Calculations on RuZn5 intermetallic (space group Cmmm, no. 65) with r²SCAN yield a NN Ru–Zn separation of 2.64 Å and a Zn–Zn nearest-neighbor distance of 2.64 Å.
Calculations on Mg4AuZn intermetallic (space group I422, no. 97) with r²SCAN yield an atomic volume of 19.6 Å³ per atom.
With r²SCAN+rVV10, we obtain for silver zinc gallium selenide (AgZnGaSe3) (space group Cm, no. 8) a single-crystal elastic constant C11 of 109 GPa, a single-crystal elastic constant C12 of 38.5 GPa, a single-crystal elastic constant C13 of 50.1 GPa, a single-crystal elastic constant C22 of 93.4 GPa, a single-crystal elastic constant C23 of 47.2 GPa and a single-crystal elastic constant C33 of 91.7 GPa.
Calculations on NiRh12Ir3 (space group P4/mmm) with r²SCAN yield an average Bader charge of Ni of 0.25 e, an average Bader charge of Rh of 0.02 e and an average Bader charge of Ir of -0.16 e.
With r²SCAN+rVV10, we obtain for C20H20N4O18Tb2 (space group P-1, no. 2) an atomic volume of 9.2 Å³ per atom.
With r²SCAN+rVV10, we obtain for rubidium gallium chloride (Rb4GaCl5) (space group I4, no. 79) an energy above the convex hull of 73 meV atom⁻¹, an E_coh of 3.26 eV/atom and a density ρ of 2.94 g/cm³.
With r²SCAN, we obtain for IrCu2Ga8 intermetallic (space group C2/m, no. 12) a CIELAB lightness L* of 85, a CIE a* of 0.00, a b* (CIELAB color) of 0.00 and a CIELAB chroma C* of 0.00.
With r²SCAN, we obtain for Sc3Ag4Ga2 intermetallic (space group C2/m, no. 12) an occupation n_4p per Ga atom of 2.9 and an EF-referenced center of mass of the occupied Ga 4p partial DOS of -2.53 eV.
With r²SCAN, we obtain for ScCoNi2Ga4 intermetallic (space group R-3m, no. 166) an atomic volume of 14.2 Å³ per atom.
With r²SCAN, we obtain for MgAgAl3 (space group P-1) an Al–Al nearest-neighbor distance of 2.62 Å, an Ag–Ag nearest-neighbor distance of 2.67 Å, a NN Ag–Al separation of 2.67 Å and a NN Mg–Al separation of 2.97 Å.
Calculations on Br2FMnRb (space group P4/mmm, no. 123) with r²SCAN+U+rVV10 yield an energy above the convex hull of 25 meV atom⁻¹ and a density ρ of 4.27 g/cm³.
Calculations on Ag2HfO6Te (space group R3, no. 146) with r²SCAN (remark: elastically unstable) yield a single-crystal elastic constant C15 of -0.2 GPa.
Calculations on TaRh4Zn3 intermetallic (space group P4/mmm, no. 123) with r²SCAN yield an interband part of Im ε(ω) at a photon energy of 3 eV of 20 and an interband part of Im ε(ω) at a photon energy of 5 eV of 8.7.
With r²SCAN shifted to the HSE06 gap, we obtain for sodium zirconium oxide (Na6ZrO5) (space group I4mm, no. 107) a direct absorption onset at α = 1 μm⁻¹ of 4.64 eV, a calculated absorption onset relative to the band gap of 0.52 eV, a direct absorption onset at α = 10 μm⁻¹ of 5.56 eV, a direct optical absorption coefficient α at λ = 589 nm of 0.00 per μm and a limiting efficiency of a 0.5-micrometre-thick solar cell based on the direct absorption spectrum of 0.0 %.
With r²SCAN, we obtain for Dy2O14S2Te2Zn (space group P-1, no. 2) a single-crystal elastic constant C45 of 4.7 GPa, a single-crystal elastic constant C46 of -3.0 GPa and a single-crystal elastic constant C56 of 7.9 GPa.
Calculations on Y4MgAl3 (space group P4/mmm) with r²SCAN yield an average Bader volume per Y atom of 18.8 Å³, an average Bader volume per Mg atom of 14.8 Å³ and an average Bader volume per Al atom of 34.4 Å³.
With r²SCAN+rVV10, we obtain for C12H12CuN2O7S (space group P-1, no. 2) a me* (DOS) of 16 m_e, a CB effective density of states at 300 K of 1.5e+21 per cm³, a ΔE to next CB (same spin) of 1.11 eV, a valence-band hole effective mass of 5.1 m_e, a density of states effective mass of holes of 8.0 m_e and a VB effective density of states at 300 K of 5.7e+20 per cm³.
With HSE, we obtain for Br2Cl5Mn2Rb3 (space group I4/mmm, no. 139) a magnitude of the largest Mn magnetic moment within atomic spheres of 4.46 Bohr magnetons.
With r²SCAN+rVV10, we obtain for rubidium cerium titanium selenide (RbCeTiSe4) (space group P21/m, no. 11) a rubidium electric field gradient (Vzz) of 1.76 ×10²¹ V/m², a (Vxx − Vyy)/Vzz at the Rb site of 0.72, an absolute value of the nuclear quadrupole coupling constant of rubidium of 5.67 MHz, a highest-frequency Rb NQR line of 3.07 MHz, a titanium electric field gradient (Vzz) of -2.88 ×10²¹ V/m² and a (Vxx − Vyy)/Vzz at the Ti site of 0.55.
With r²SCAN, we obtain for monazite-type samarium phosphate a single-crystal elastic constant C44 of 62.6 GPa, a single-crystal elastic constant C55 of 57.5 GPa, a single-crystal elastic constant C66 of 58.2 GPa, a single-crystal elastic constant C15 of 1.4 GPa, a single-crystal elastic constant C25 of -19.5 GPa and a single-crystal elastic constant C35 of -15.2 GPa.
With r²SCAN+U, we obtain for BaK2MnO8V2 (space group P-3m1, no. 164) a Mn local moment of 4.23 Bohr magnetons and a V local moment of 0.07 Bohr magnetons.
With r²SCAN, we obtain for Ca3Pd5Zn6 intermetallic (space group Pmmn, no. 59) an average Bader volume per Ca atom of 13.4 Å³, an average Bader volume per Pd atom of 23.1 Å³ and an average Bader volume per Zn atom of 16.1 Å³.
With r²SCAN, we obtain for Mn2CoRh9 intermetallic (space group P4/mmm, no. 123) an average Bader volume per Mn atom of 9.8 Å³, an average Bader volume per Co atom of 10.1 Å³ and an average Bader volume per Rh atom of 14.8 Å³.
With r²SCAN, we obtain for iron indium sulfide (Fe3In2S2) (space group R-3m, no. 166) a modulus of elasticity in shear of 42.0 GPa, an elastic modulus of 102 GPa, a Poisson's ratio of 0.21, a density ρ of 6.40 g/cm³, a bulk modulus under hydrostatic loading of 56.4 GPa and a universal elastic anisotropy (AU) of 0.32.